{"compound": "LaSeCl", "space_group": "F-43m, #216", "method": "r²SCAN", "formation energy [eV per atom]": -2.50}